Simulation summary

amorphous indium gallium oxide with an atomic In:Ga ratio of 1:5, O atom (bonded to 2 In and 2 Ga; 3.85 Å from the defect) at an O vacancy holding two H (charge 0; as two H on metals; the missing O was bonded to 1 In and 2 Ga; nearest metals Ga at 2.0 Å, In at 2.0 Å, Ga at 2.4 Å, Ga at 3.0 Å and Ga at 3.2 Å) by LAK on r²SCAN geometries (remark: such values missed their lab check; a learned potential made the glass) -> ¹⁷O C_Q -2.10 MHz
SiO2/4H-SiC stack with (0001) and (000-1) interfaces, Si atom (bonded to 3 C at 1.87 to 2.01 Å; 1.8 Å from the defect's centre; 3.5 Å into the 4H-SiC from the interface at the Si face (0001) of 4H-SiC) at a C vacancy (charge 0; 3.8 Å into the 4H-SiC from the interface at the Si face (0001) of 4H-SiC) in a stack by HSE06 ΔSCF (remark: atoms' shifts narrowly missed their lab check; one small model of the interface; the frozen core made Si's shifts 12% too large in test molecules) -> shift in the silicon 2p core-electron binding energy from its mean inside the pristine 4H-SiC -0.09 eV
copper grain-boundary diffusion along the CSL Σ5 (310)[001] symmetric tilt boundary in face-centred cubic aluminum by GGA-PBEsol (remark: the same calculation in r2SCAN missed its lab check) -> migration energy of the Cu–vacancy pair on Al sites along [001] 0.71 eV, migration energy of the Cu–vacancy pair on Al sites along [1-30] 0.80 eV, Cu interstitial/interstitialcy migration energy, [001] direction 0.64 eV, Cu interstitial/interstitialcy migration energy, [1-30] direction 1.26 eV
Ge diffusion along the Σ7 (21-30)[0001] symmetric tilt grain boundary in hcp Ru by GGA-PBEsol (remark: the same calculation in r2SCAN missed its lab check; may depend on the cell's width) -> Ge interstitial/interstitialcy migration energy, [4-510] direction 3.43 eV
amorphous In-Ga-Zn oxide (In:Ga:Zn = 3:1:2), O atom (bonded to 1 In and 3 Zn; 3.30 Å from the defect) at an O vacancy with one H 4.4 Å away (charge -1; as H on metal; the missing O was bonded to 3 In; the metals nearest to the vacant site are In at 1.5 Å, In at 2.2 Å, Ga at 2.5 Å, In at 2.7 Å and In at 3.5 Å) by LAK on r²SCAN geometries (remark: such values missed their lab check; a learned potential made the glass; it may ionize in a larger cell; metals trap two of the electrons, and in HSE06 such forms are almost never as stable as charge +1; includes a lasting rearrangement of the glass) -> ¹⁷O C_Q 1.99 MHz
pristine (110) surface of rutile TiO2, ordered monolayer of the amine C4H11N (R-NH2 → RNH2*, R = butyl), 5.23 molecules/nm², 2 per cell by r²SCAN+rVV10 on rev-vdW-DF2 geometries (remark: not checked against measurements; sensitive to the slab's thickness; not every molecule is bonded to the surface) -> energy change per molecule on reaction of the gas with the uncoated surface (negative if energy is released) -1.29 eV
c-BN, Ti_i center, charge state q = 0 by HSE06 (partly with r²SCAN force constants) + T-matrix and Boltzmann transport (remark: the same calculation in r2SCAN missed its lab check; from a small supercell, whose images affect the defect strongly) -> concentration of defects at which the phonon thermal conductivity at room temperature falls by 10% 2.4e+18 cm⁻³, concentration of defects at which the phonon thermal conductivity at room temperature falls by 50% 3.5e+19 cm⁻³
amorphous phase of In-Ga-Zn-O with 2:1:3 cation stoichiometry, Zn atom (bonded to 4 O; 2.61 Å from the defect) (the higher in coupling of 2 such) at an O vacancy holding two H (charge +2; as one H on metal and a hydroxyl; the missing O was bonded to 3 In and 1 Zn; nearest metals In at 2.0 Å, Zn at 2.3 Å, In at 2.4 Å, In at 2.8 Å and Zn at 2.8 Å) by r²SCAN (remark: such values missed their lab check; a learned potential made the glass; the sign means little, as η is near 1) -> ⁶⁷Zn NQCC (C_Q) 29.9 MHz, EFG asymmetry parameter η 0.98
diamond (C), Na_C center, spin state with total moment 3 μB for defect charge 0 and 2 μB for defect charge -1 by HSE (remark: the spin is unsure) -> (1−/0) CTL above the VBM 3.29 eV, (1−/0) CTL below the CBM 2.00 eV
Ta/o-Hf0.5Zr0.5O2/Ta stack in short circuit ((001)-oriented Pca2_1 film, (110)-oriented metal), 8 cation layers thick, ordered alloy, bcc Ta strained to match the film, abrupt interfaces, single domain, polarization referenced to cubic fluorite by PBEsol on r²SCAN+rVV10 geometries (remark: the same calculation in r2SCAN+rVV10 missed its lab check; includes any change in the interface's bonding) -> ΔφBn on switching P from pointing toward the electrode to pointing away from it -0.53 eV
CH2CHCHC/C54-TiSi2(131) (Si/Ti-terminated, axis convention a < b < c) by rev-vdW-DF2 -> shortest adsorbate-to-substrate C–Si bond distance 1.89 Å, shortest adsorbate-to-substrate C–Ti bond distance 2.22 Å, maximum C-C bond length within the adsorbate 1.44 Å, length of the longest C-H bond within the adsorbed species 1.10 Å
wurtzite AlN in P63mc, Be on Al's site next to Ge on Al's site, charge +1, spin 1/2, about C1 symmetry, nucleus: Ge with 4 N at 1.87 to 1.88 Å, part of the defect, 3.75 Å from the atom with the most spin by DD-PBE0 on HSE06 geometries (remark: the sign means little, as η is near 1) -> nuclear quadrupole coupling constant CQ of ⁷³Ge -10.5 MHz
protolysis reaction Ti(CH3)Cl3(g) + (CH3)2NNH2(g) → Ti(CH3N(CH3)NH)Cl3(g) + CH4(g) by PBE0-D3(BJ)//ωB97X-D3(BJ) (remark: the same calculation in ωB97M-V missed its lab check on activation energies) -> enthalpy of activation at 298 K (singlet pathway, from separated reactants) 25.4 kJ/mol
Si in No. 227, substitutional W on the Si site at a perfect 60° dislocation, Burgers vector 1/2⟨110⟩, line along ⟨110⟩, glide plane (111), core structure: glide set, with a 5/7 ring and its core atoms paired along the line, one defect per 15.4 Å of line by dielectric-dependent r²SCAN hybrid on r²SCAN geometries (remark: the same calculation in r2SCAN missed its lab check) -> defect–dislocation interaction energy at defect charge q = 0, with attraction counted as positive 0.99 eV
gas-phase ion-pair formation e⁻ + GaMe2(hmds) → GaMe(hmds)⁺ + CH3⁻ + e⁻, hmds: bis(trimethylsilyl)amido by PBE0-D3(BJ)//ωB97X-D3(BJ) (remark: not checked against measurements) -> thermochemical threshold Eth(0 K) 8.63 eV
deprotonation of [Hf(C2H5NO2)(OH)2(H2O)3]²⁺ in water to give [Hf(C2H4NO2)(OH)2(H2O)3]⁺ and H⁺, ligand, in any protonation state: glycinate by ωB97M-V/C-PCM//B3LYP-D4 with no outer waters and a literature proton hydration energy (remark: the same calculation in ωB97M-V/SMD missed its lab check) -> negative base-10 logarithm of the acid dissociation constant at 25 °C -3.0
clean Ag(111), ordered monolayer of the phosphonic acid C8H19O3P (R-PO(OH)2 → RPO3* + H2, R = octyl), 3.97 molecules/nm², 2 per cell by rev-vdW-DF2 (remark: this kind of calculation missed its lab check) -> molecular layer thickness, taken as the vertical distance from the uncoated surface's top atom to the layer's top atom, H not counted 10.0 Å
amorphous indium zinc oxide with an atomic In:Zn ratio of 1:2, O atom (bonded to 4 Zn at 1.93 to 2.03 Å), quenched, defect-free, sample ID 6 by HSE06 on r²SCAN geometries (remark: such values missed their lab check; a learned potential made the glass; the sign means little, as η is near 1) -> ¹⁷O C_Q -1.78 MHz
fluorinated α-Al2O3(0001), with 10.2 F per nm², top Al atom (originally bonded to 3 F and 3 O) carrying 2 HCOO (the surface has 2 F fewer), in a rebuilt form of the surface, 1.37 nm² cell by r²SCAN+rVV10 (remark: the surface has many rebuilt forms, and lower ones may exist) -> Δz(Al), outward positive 0.10 Å
bare GaN (10-10) substrate, surface Ga atom (bonded to 3 N, and to N of the adsorbate; level with the adsorbate-free surface's top heavy atom; Ga-N 1.87 to 1.96 Å, Ga-adsorbate N 2.01 Å) beside intact adsorbed Ti(NMe2)4, adsorbed at an areal density of 1.01/nm² by r²SCAN ΔSCF on r²SCAN+rVV10 geometries (remark: its lab check passed, but had no case like this; partly dissociated, with a bond stretched by over 18%; its calibration, in a metal, may not carry over) -> Ga 2p3/2 BE (vs. E_vac of the adsorbate-free surface, one-point calibration to experiment) 1121.51 eV
tetragonal GeO2, Ga_Ge–F_O, ground-state configuration in each charge state by r²SCAN (remark: not checked against measurements) -> lowest eigenvalue of the elastic dipole tensor in charge state 0 (positive for lattice expansion) 1.7 eV, intermediate principal elastic dipole component, charge 0 (sign convention: positive = expansive) 6.1 eV, largest principal value of the elastic dipole tensor in charge state 0 (positive for lattice expansion) 8.8 eV
Si–Si bond-breaking reaction of HF2⁻ with SiH3-SiH3, a cluster model for silicon, in water, no added explicit water, 1 mol L⁻¹ etchant, associative reaction path by r²SCAN-D4/SMD//B3LYP-D4 (remark: this method missed its lab check; the change with temperature is unreliable; B3LYP-D4 and ωB97M-V disagree, so the saddle may be misplaced; with so few waters the barrier may be far off) -> per-bond log10 TST rate (rate in s⁻¹) for 1 M etchant at T = 80 °C 1.4
TiAl3 in No. 139, V_Ti–Ar complex by PBEsol on rescaled r²SCAN geometries (remark: not checked against measurements; the lowest interstitial has a host atom off its site, which may take a high barrier to reach; in the undisturbed crystal it would dissolve less, bind to vacancies much more strongly and perhaps move faster) -> log₁₀ cv for 50% Ar trapping at 100 °C (cv in vacancies per host atom) -50.0, log₁₀ cv for 50% Ar trapping at 400 °C (cv in vacancies per host atom) -27.8, log₁₀ cv for 50% Ar trapping at 800 °C (cv in vacancies per host atom) -17.5
antipolar Pbca phase of HfO2 with Al substituted on 12.5% of the cation sites and 3.12% of the O sites vacant for charge compensation, coherent with the (001) plane of the polar phase at -2% biaxial strain, in its own most stable orientation, one SQS supercell (Hf28Al4O62) by r²SCAN+rVV10 -> effective number of nearest neighbors of Al 5.3, mean bond length around Al 1.929 Å, effective number of nearest neighbors of Hf 6.6, mean bond length around Hf 2.113 Å, effective number of nearest neighbors of O 3.3, mean bond length around O 2.084 Å
zinc oxide (ZnO), Tc substitutional on Zn, overall spin moment 2 μB when the defect charge is +3, 1 μB when it is +2 by DD-r²SCAN (remark: the spin is unsure) -> configuration-coordinate difference ΔQ between the q = +3 and q = +2 equilibrium geometries 2.07 amu^½ Å, largest atom displacement on changing charge state, +3/+2 0.09 Å
one Sr atom on free-standing monolayer 1H-MoS2 with O in place of one S of the upper face, where it lands from above, in a periodic sheet of 81 atoms by HSE06+rVV10 on r²SCAN+rVV10 geometries (remark: the spin state depends on the k-mesh) -> HOMO energy relative to the vacuum level on the atom's side -3.65 eV, lowest unoccupied molecular orbital (LUMO) energy with respect to the vacuum on the atom's side of the sheet -3.16 eV
amorphous phase of In-Ga-Zn-O with 5:1:3 cation stoichiometry, In atom (bonded to 5 O; 3.90 Å from the defect) at an O vacancy holding two H (charge +2; as one H on metal and a hydroxyl; the missing O was bonded to 2 In and 2 Zn; nearest metals In at 1.9 Å, Zn at 2.1 Å, Zn at 2.2 Å, In at 2.6 Å and Zn at 3.7 Å) by r²SCAN (remark: not checked against measurements; a learned potential made the glass; without the cell's charged background, about 0.2 eV higher per unit of positive charge; with the core hole its sign may differ) -> In 1s binding energy shift in the initial-state approximation, relative to the In mean in the pristine film 0.30 eV, ΔEB(In 1s, initial state) with respect to the same site in the defect-free cell 0.15 eV
gas-phase abstraction pathway from SiH3N(CH3)2 + F to SiH3N(CH2)(CH3) + HF by CCSD(T)//ωB97X-D3(BJ) -> ΔH_rxn at 298 K -182.7 kJ/mol
reaction SiH3N(CH3)2* → SiH2N(CH3)2* + H* on Si-terminated PtSi(011) (axes b < a < c) precovered with 3.8 CH2CHCH2 per nm², surface cell area 1.58 nm² by RPBE//rev-vdW-DF2 (remark: any barrier to entering the layer is left out) -> energy of the activated complex relative to the reactant in the gas phase 1.60 eV
monoclinic HfO2, space group P21/c, with Ca on 6.25% and W on 6.25% of cation sites, fully relaxed Hf28Ca2W2O64 supercell, one special quasi-random structure by r²SCAN+rVV10 -> one third of the trace of the static dielectric tensor at fixed strain 18.5, smallest principal component of the clamped static dielectric tensor 15.1, intermediate principal static dielectric constant at constant strain 19.7, largest principal static dielectric constant at fixed strain 20.9
the gas-phase reaction Cu(iPr-amd)2 → Cu(iPr-amd) + iPr-amd, iPr-amd: N,N'-diisopropylacetamidinato by a collision-limit estimate on ωB97M(2)//PBE0-D3(BJ) (remark: not checked against measurements) -> log10 of an upper bound on the high-pressure rate constant in s⁻¹ at 300 °C -2.0, log10 of an upper bound on the high-pressure rate constant in s⁻¹ at 400 °C 1.4
P on In's site near the interface of Al2O3 on In-terminated InP(001), 0.4 Å into the InP from interface 1, the upper cation-terminated (001) face of InP against Al2O3, at a site bonded to 3 O + 2 P by HSE (remark: one site in one model; this method missed its lab check) -> P-31 Fermi-contact coupling constant of the atom with the highest spin density, charge state -1 334.1 MHz